Crystal & Space group & System & Functional & Remark & Result \\
\hline
SrIrZn$_{2}$ & R3m, No. 160 & - & GGA-PBEsol & doubtful & DOS within ~0.4 eV of E$_{F}$ 0.457 states/eV per atom \\
HfTiGe & P4/nmm & neutral Ge vacancy, 24-atom cell & r²SCAN & - & DOS within ~0.4 eV of E$_{F}$ 0.815 states/eV per atom \\
ScHf2Si2 & P4/mbm & - & HSE06 & - & DOS within ~0.4 eV of E$_{F}$ 0.603 states/eV per atom \\
LaYAgCu & P4mm, No. 99 & iron dopant on a copper site, on 1 of 8 sublattice sites & r²SCAN & - & DOS within ~0.4 eV of E$_{F}$ 0.818 states/eV per atom \\
AlB2-type HfB2 & P6/mmm & Cu substituting for Hf, 1 in 8 & HSE06 & - & DOS within ~0.4 eV of E$_{F}$ 0.113 states/eV per atom \\
Nb$_{4}$AlC$_{3}$ & P6$_{3}$/mmc, No. 194 & - & SCAN & - & DOS within ~0.4 eV of E$_{F}$ 0.314 states/eV per atom \\
Sr$_{8}$In$_{2}$P & P$\bar{1}$, No. 2 & - & r2SCAN+rVV10+SOC & - & DOS within ~0.4 eV of E$_{F}$ 0.779 states/eV per atom \\
In3Ga3N5As & Cm & S substituting for N (site 4 of 5), 1 in 15 & GGA-PBEsol & - & DOS within ~0.4 eV of E$_{F}$ 0.126 states/eV per atom \\
Sc5Pd2As & Fmmm & - & rMS-RPBEl & - & DOS within ~0.4 eV of E$_{F}$ 0.845 states/eV per atom \\
Ba$_{2}$CuGeSi$_{2}$ & Fmmm, No. 69 & neutral copper vacancy, cell size N$_{atoms}$ = 24 & HISS & - & DOS within ~0.4 eV of E$_{F}$ 0.249 states/eV per atom \\
Hf3Ta3NbC7 & P1 & neutral Ta vacancy (site 3 of 3), 28-atom cell & GGA-PBEsol & doubtful: it relaxed to a cell whose proportions differ from the given one's by over 8% & DOS within ~0.4 eV of E$_{F}$ 0.242 states/eV per atom \\
NbRuRhPt & Pmmm, No. 47 & neutral rhodium vacancy, cell size N$_{atoms}$ = 32 & r2SCAN+SOC & - & DOS within ~0.4 eV of E$_{F}$ 0.625 states/eV per atom \\
Zr$_{6}$RuTe$_{2}$ & P31m, No. 157 & sulfur dopant on a tellurium site, on 1 of 6 sublattice sites & GGA-PBEsol & - & DOS within ~0.4 eV of E$_{F}$ 0.795 states/eV per atom \\
Fe$_{4}$CoNi$_{15}$ & P4/mmm, No. 123 & aluminum dopant on an iron site (site 1 of 2), doped with 25% aluminum & MS-PBEl & - & DOS within ~0.4 eV of E$_{F}$ 0.683 states/eV per atom; spin polarization near the Fermi level -54.58 %; total spin magnetic moment of the cell 20.51 μB; largest on-site spin moment 3.091 μB \\
CaZn2AlSi & I-4m2 & neutral Zn-on-Si antisite, 25-atom cell & r²SCAN & - & DOS within ~0.4 eV of E$_{F}$ 0.241 states/eV per atom \\
Ir2NiO6 & P42/mnm & - & r²SCAN & - & DOS within ~0.4 eV of E$_{F}$ 0.502 states/eV per atom; spin polarization near the Fermi level 23.56 %; largest on-site spin moment 1.354 μB \\
Au$_{3}$In$_{4}$Sn$_{2}$ & P3m1, No. 156 & antimony dopant on a tin site (site 1 of 2), on 1 of 8 sublattice sites & r²SCAN & - & DOS within ~0.4 eV of E$_{F}$ 0.339 states/eV per atom \\
CaSc$_{2}$Cu$_{9}$ & C2/m, No. 12 & neutral copper antisite on the scandium site, cell size N$_{atoms}$ = 36 & GGA-PBEsol & doubtful: the k-mesh, or the interpolation on it, may be too coarse & DOS within ~0.4 eV of E$_{F}$ 0.566 states/eV per atom \\
Nb2MoVS8 & Pmm2 & neutral Mo-on-Nb antisite (site 1 of 2), 24-atom cell & HSE06+D3(BJ) & - & DOS within ~0.4 eV of E$_{F}$ 0.134 states/eV per atom; spin polarization near the Fermi level 4.24 %; total spin magnetic moment of the cell 4.014 μB; largest on-site spin moment 1.420 μB \\
Ti$_{3}$Ir$_{2}$Si$_{3}$ & Cmcm, No. 63 & neutral titanium antisite on the silicon site (next to 2 Ir and 7 Ti), cell size N$_{atoms}$ = 48 & HSE06 & - & DOS within ~0.4 eV of E$_{F}$ 0.442 states/eV per atom \\
Mo$_{3}$Co$_{3}$Al$_{2}$ & R32, No. 155 & indium dopant on an aluminum site, on 1 of 8 sublattice sites & GGA-PBEsol & - & DOS within ~0.4 eV of E$_{F}$ 0.893 states/eV per atom \\
Zr$_{6}$AuSn & Pm$\bar{3}$, No. 200 & indium dopant on a tin site, on 1 of 4 sublattice sites & GGA-PBEsol & - & DOS within ~0.4 eV of E$_{F}$ 0.837 states/eV per atom \\
Nb$_{12}$BiSb$_{3}$ & Fm$\bar{3}$, No. 202 & - & GGA-PBEsol & - & DOS within ~0.4 eV of E$_{F}$ 0.705 states/eV per atom; alloy formation enthalpy from the Pm$\bar{3}$n parent compounds Nb$_{3}$Bi and Nb$_{3}$Sb 0.487 meV atom⁻¹ \\
HfZrSe$_{2}$Te$_{2}$ & P$\bar{3}$m1, No. 164 & - & r2SCAN+rVV10 & - & DOS within ~0.4 eV of E$_{F}$ 0.154 states/eV per atom \\